According to r2SCAN meta-GGA, a (101) slab of Co5Si2B (I4/mcm) has a surface energy of 2.06 J/m2.
At the r2SCAN meta-GGA level, the (331) surface of ZnBe3Te4 (P-43m) shows a surface energy of 0.53 J/m2.
According to r2SCAN meta-GGA, the (012) surface of BaMg10Ag2 (Fmmm) has a surface energy of 0.78 J/m2.
At the r2SCAN meta-GGA level, a (101) slab of AgMgGaTe3 (Cc) shows a surface energy of 0.33 J/m2.